First-principles data

We ran r²SCAN+rVV10 on BaZrN2 [P4/nmm, No. 129] and found that its V/N is 18 Å^3/atom.
We ran GAM on ordered Hg0.75Mg0.25Te [R3m, No. 160] and found that its V/N is 39 Å^3/atom.
We ran vdW-DF2 on SrAgAl [P-62m, No. 189] and found that its calculated band-gap energy is 0.0 eV.
When W4Ru5Al [P4/mmm] (on the lattice of Ta4Ru5Al) is calculated with PBEsol, the electronic DOS in a window of about ±0.2 eV centered on the Fermi energy is 1.122 states/eV per atom.
We ran r²SCAN on Ag3GeS4 [Pmn2_1, No. 31] and found that its V/N is 22 Å^3/atom.
We ran PET-OMAD-S+D3(BJ) (machine-learned potential) on monoclinic ferrocene (C10H10Fe) (at 4 GPa) and found that its V/N is 7 Å^3/atom.
We ran MACE-MPA-0 (machine-learned potential) on Sr2UP2O10 [C2/m, No. 12] (remark: without LO-TO splitting) and found that its highest Γ-point phonon frequency is 1081 cm-1.
When Hg2ZnSb2 [P3m1, No. 156] (-0.5% (0001) biaxial strain) is calculated with TM, the electronic DOS in a window of about ±0.2 eV centered on the Fermi energy is 0.378 states/eV per atom, the strain energy is 1.112 meV/atom and the average in-plane normal stress (+ tensile, − compressive) is -0.266 GPa.
We ran r²SCAN on BaLa2SnO6 [P4/mmm, No. 123] and found that its reflectance (589 nm) is 2.936 %, its n at 589 nm is 1.094, its imaginary refractive index (589 nm) is 0.351, its n at 193 nm is 2.082 and its imaginary refractive index (193 nm) is 0.483.
When C2H6Cl2SO [P2_1, No. 4] (at 2 GPa) is calculated with HSE06+D3(BJ), the calculated Eg (direct) is 3.724 eV.
When Sr2AuAsO6 [C2/m] (+1.5% biaxial strain in the (010) plane) is calculated with PBEsol, the hole conductivity effective mass (directional harmonic mean) is 3.204 m0, the strain energy is 3.515 meV/atom and the average in-plane normal stress (+ tensile, − compressive) is 3.044 GPa.
When Ti2TaMoC3 [P-1, No. 2] (P-1 ordering, 80% unlike pairs) is calculated with LDA, the electronic DOS in a window of about ±0.4 eV centered on the Fermi energy is 0.440 states/eV per atom.
When CsK2MnSe4 [I-42m] is calculated with r²SCAN, the magnetic moment per atom is 0.2 μ_B/atom.
When Li6PO5I [F-43m, No. 216] is calculated with BEEF-vdW (remark: doubtful), the hole conductivity effective mass (directional harmonic mean) is 4.042 m0.
When C4Br4S3 [P-1, No. 2] (at 1 GPa) is calculated with LDA (remark: doubtful), the average electron effective mass is 1.62 m0.
We ran LDA on Ba2SrO3 [C2/m, No. 12] (C2/m ordering) and found that its formation energy from the elements is -3.1 eV atom⁻¹.
When SbGaS2Se [Cmc2_1, No. 36] is calculated with r²SCAN+D3(BJ), the calculated band-gap energy is 1.7 eV.
We ran LDA on Sb4S2Se3Te [Pm] (remark: doubtful: the gap is so narrow that the bands may be inverted) and found that its hole conductivity effective mass (directional harmonic mean) is 0.521 m0.
We ran AM05 on Pb7SnTe8 [Fm-3m, No. 225] and found that its V/N is 33 Å^3/atom.
We ran r²SCAN on TaHfW4 [C2/m] and found that its ρ_calc is 17.85 g/cc, its average nearest-neighbor distance ⟨dNN⟩ is 2.752 Å, its a-axis length is 10.37 Å, its b-axis lattice constant is 3.212 Å, its unit-cell parameter c is 6.434 Å and its lattice parameter β (conventional cell) is 108.1 deg.
When SnSi5C6 [R3, No. 146] (uniaxial strain ε = -2% along [0001]) is calculated with r²SCAN, the average lateral strain is 0.207 %.
In experiments on ZnSe (zincblende, F-43m), the hole mass is 0.6 m_e (300 K). When wurtzite zinc selenide [P6_3mc, No. 186] is calculated with PBEsol, the hole conductivity effective mass (directional harmonic mean) is 0.265 m0.
We ran PBEsol on Cs3RhF6 [C2/m, No. 12] (uniaxial strain ε = +1% along [010]) and found that its strain energy is 0.028 meV/atom and its applied uniaxial stress (σ > 0 for tension) is 0.207 GPa.
As measured, ZnWO4 (sanmartinite, P2/c) has a formation enthalpy of -294.6 kcal/mol (298 K). We ran HSE06 on zinc tungstate [I4_1/a, No. 88] and found that its formation energy from the elements is -1.8 eV atom⁻¹.